Computed values

compound, space group, case, functional, remark, result
rubidium uranate(100), I4/mmm, d_slab = 6.5 Å, PBEsol, -, electron affinity 2.84 eV
Ga5PAs2Sb2, P1, -, r2SCAN, -, lattice constant a 4.111 Å; lattice constant b 5.803 Å; lattice constant c 10.86 Å
TiWSi, Pnma, "(100) surface, 10.0 Å film", r2SCAN, -, mean distance to the nearest neighbour 2.499 Å; distance between the film's outermost nuclei 8.867 Å; shortest distance between two atoms 2.393 Å
SrCu3, C2/m, -, PBEsol, -, density of states within about 0.4 eV of the Fermi level 0.449 states/eV per atom
CaScAuTe3(010), P21/m, d_slab = 10.3 Å, HSE06, -, calculated smallest direct gap 0.834 eV
HfPt2O6, P-31m, "neutral Hf interstitial, 27-atom cell, from the pure elements", r2SCAN+D3(BJ), -, defect formation energy -2.73 eV
Ti2AlN, R3m, "neutral missing Ti atom (site 1 of 2), periodic cell with 28 atoms", optB88-vdW, -, density of states within about 0.4 eV of the Fermi level 0.486 states/eV per atom
ScZn2, P-62m, "Mg replacing Sc, 1-in-9 replacement", HSE06, -, substitution energy 0.88 eV
1T-NbSe2, P-3m1, "Y substituting for Nb, 1 in 9", OFR2, doubtful: it includes the strain energy of another functional's geometry, substitution energy -1.38 eV
Sn2NiF6, -, "Pt replacing Ni in a sheet, 1-in-4 replacement", PBEsol, -, ionization potential 6.05 eV
SrCaGa4, F-43m, "neutral Ca vacancy, 48-atom cell, from the pure elements", PBEsol, doubtful, defect formation energy 1.66 eV
Nb8B4Sn2SeS, Imm2, -, SevenNet-l3i5 (machine-learned potential), -, bulk modulus 110 GPa
MgPb2SSe2(100), Imm2, d_slab = 6.1 Å, HSE06, -, calculated smallest direct gap 0.329 eV
scandium monotelluride, P63/mmc, "Cl replacing Te (site 2 of 2), 1-in-16 replacement", r2SCAN+D3(BJ), -, density of states within about 0.4 eV of the Fermi level 0.678 states/eV per atom
YTaAl, P4/nmm, "neutral missing Al atom, periodic cell with 24 atoms", rev-vdW-DF2, -, density of states within about 0.4 eV of the Fermi level 0.995 states/eV per atom
YRhAu2, I4/mmm, -, r2SCAN+SOC, -, density of states within about 0.2 eV of the Fermi level 0.293 states/eV per atom; mean Fermi velocity 4.576 10⁵ m/s